Calculated properties

* ScGaAl2O6 (space group Pm): MACE-MPA-0 (machine-learned potential) E_form -2.93 eV per atom
* HfWCN (space group P3m1): DFT-PBEsol lowest optical-branch frequency at the BZ center (negative for an imaginary mode) 126.7 1/cm
* Cu₄I₃Cl (space group P4̄3m): DFT-PBEsol birefringence n_∥ − n_⊥ relative to the optic axis 0.000
* Li₂TaNbO₆ (space group R3): revPBE harmonic mean of the directional hole effective masses 1.998 m0
* Ti₆Ni₇Ga₁₆ (space group Fm3̄m), Niᵢ⁰, 29-atom cell: DFT-PBEsol greatest distance moved by any host atom 0.314 Å
* CoCuGa₃ (112̄0) surface (space group P3m1), 8.2 Å film: DFT-PBE workfunction 4.57 eV
* ZrS2 (space group P-3m1), sheet, 2 layers: PBE+D3(BJ) average nearest-neighbor distance ⟨d_NN⟩ 2.559 Å, thickness between the outermost atoms 8.669 Å, mean interlayer spacing ⟨d⟩ 5.745 Å
* In₅AlAs₆ (space group P1), Si_As (site 4 of 6), 1 in 12: MACE-MPA-0 (machine-learned potential) energy of substitution 1.16 eV
* BiBr₃ (space group C2/m), 2D sheet, 1 layer: r2SCAN+D3(BJ) (remark: doubtful) harmonic mean of the directional hole effective masses 2.716 m0
* CuCo2S4 (space group Fd-3m): DFT (LDA) DOS within ~0.4 eV of E_F 0.518 states/eV per atom
* Ga₃AlN₄ (space group Pmc2₁): DFT-PBE cell length a 3.196 Å, b-axis length 11.07 Å, length of lattice vector c 5.195 Å, calculated density 5.281 g/cc, average nearest-neighbor distance ⟨d_NN⟩ 1.935 Å, avg. distance from Ga to its 4 NNs 1.969 Å
* TaW2N3 (space group P31c), neutral Ta vacancy, 36-atom cell: DFT-PBE DOS within ~0.4 eV of E_F 0.365 states/eV per atom
* YSc4N5 (space group C2/m), (100) surface, 9.3 Å film: DFT-PBE ionisation energy 3.80 eV
* MgCdZn₄O₆ (space group P3m1), Mn_Zn (site 2 of 4), 25% Mn: PBE0 (remark: doubtful: the step to a band edge, which was taken from another method's bands, may not hold here) theoretical maximum gap around the Fermi energy 0.788 eV, theoretical highest occupied to lowest unoccupied eigenvalue gap 0.788 eV
* SnSi₃Ge₄ (space group C2): DFT-PBEsol cell length a 8.040 Å, b-axis length 22.60 Å, length of lattice vector c 5.681 Å
* MnCo₂ (0001) surface (space group P3̄m1), 6.0 Å film: DFT-PBE (remark: doubtful) theoretical electronic band gap 0.00 eV
* GeSi₂C₂Sn (space group P3m1): DFT (LDA) E_form 0.40 eV per atom
* Zr₃Ge₃N₈ (space group R3̄m), V_Zr⁰ (6-fold site), 28-atom cell: DFT-PBE total spin moment per cell 3.996 μ_B, highest spin moment of any atom 0.563 μ_B
* In₃As₂Sb (space group I4̄m2), Asᵢ⁰, 30-atom cell, from the pure elements: optB88-vdW (remark: doubtful: it includes the strain energy of another functional's geometry) formation energy 2.77 eV
* Ga₂Al₄AsP₂Sb₃ (space group Pm): DFT-PBEsol empirically predicted hardness H_V 5.388 GPa, polycrystalline longitudinal sound velocity 5.166 km/s, S-wave velocity of the polycrystalline material 2.923 km/s, elastic Debye temperature θ_D 331.7 K
* LaNi₂Si (112̄0) surface (space group R3̄m), 8.0 Å film: DFT-r2SCAN average nearest-neighbor distance ⟨d_NN⟩ 2.454 Å, film thickness measured between the outermost atomic centers 6.281 Å, shortest interatomic contact 2.290 Å
* CoNi3 (space group P63/mmc), (0001) surface, 6.0 Å film: MACE-MPA-0 (machine-learned potential) specific surface energy 2.08 J/m²
* Ge₂SiC (112̄0) surface (space group P3m1), 8.8 Å film: DFT (LDA) DOS within ~0.2 eV of E_F 0.097 states/eV per atom
* Ga₄Sb₃P (space group P4̄3m): PBEsol+D3 DOS within ~0.4 eV of E_F 0.055 states/eV per atom
* FeCoB (space group Fmmm), (110) surface, 3.6 Å film: DFT-PBEsol specific surface energy 2.96 J/m²
* In (101̄0) surface (space group P6₃/mmc), 5.7 Å film: DFT-PBEsol DOS within ~0.2 eV of E_F 0.490 states/eV per atom
* GaAl4As3Sb2 (space group R3m), (11-20) surface, 8.3 Å film: DFT (LDA) electron affinity 4.25 eV
* SnSi₃CGe₃ (space group Cm): BLYP harmonic mean of the directional hole effective masses 0.190 m0
* SrPtSi (space group P2₁3), V_Sr⁰, 24-atom cell, from the pure elements: DFT-PBE formation energy 3.06 eV
* GaAl₇ (112̄0) surface (space group R3̄m), 5.5 Å film: WC workfunction 4.04 eV
* Sc2BiO4Br (space group P4/mmm), (101) surface, 10.8 Å film: DFT-r2SCAN electron affinity 2.73 eV
* Hf₃ZrNb₂N₆ (space group P3m1), P_N (site 2 of 6), 1 in 18: DFT-PBE energy of substitution 2.69 eV